| Formula | Space group | Case | Functional | Average DOS within approximately ±0.4 eV of the Fermi level [states/eV per atom] |
|---|---|---|---|---|
| ordered Cd0.8Hg0.2O | C2/m, #12 | chlorine substituting for oxygen (next to 6 Cd), sublattice concentration 1/15 | r2SCAN | 0.045 |
| Ti5Ge2Si | Fmmm, #69 | neutral titanium-on-germanium antisite, 32-atom host supercell | r²SCAN+SOC | 0.942 |